First-principles data

With HSE06+SOC, we obtain for Ge/In0.0625Al0.9375P on In0.25Ga0.75P(110) (remark: this method failed a lab check: barrier for electrons) a ΔEc (In0.0625Al0.9375P relative to Ge) of -0.164 eV. With r2SCAN+rVV10 with HSE06 band edges, we obtain for a film of KSmS2(10-14) on trigonal SiO2(10-10) (remark: 4f levels left out) a ΔEv (KSmS2 relative to SiO2) of 2.41 eV and a ΔEc (KSmS2 relative to SiO2) of -2.36 eV. With r2SCAN+rVV10, we obtain for KI(110) on top of BaSnO3(100), fit 2 an ideal work of separation (W_sep) of 0.633 J m-2, a shortest nearest-neighbor distance across the interface of 2.65 Å and an interface dipole of -0.183 eV. With r2SCAN+rVV10, we obtain for Co2MnGa(110) on top of Ge(110) a shortest nearest-neighbor distance across the interface of 2.33 Å and an interface dipole of 0.227 eV.